Computed values

KAlSe2 (No. 166) by BEEF-vdW -> directionally averaged hole effective mass (harmonic mean) 0.580 mₑ, G_VRH 25.10 GPa, E_VRH 62.95 GPa, C11 79.46 GPa, C12 32.60 GPa
SrCaBr4 (No. 65) by r2SCAN+SOC -> directionally averaged hole effective mass (harmonic mean) 2.001 mₑ
CdPb2Zn2Se5 (No. 160) by r2SCAN -> directionally averaged hole effective mass (harmonic mean) 0.586 mₑ
K2CuIrH6 (P-3m1) by PBEsol (remark: doubtful) -> directionally averaged hole effective mass (harmonic mean) 1.783 mₑ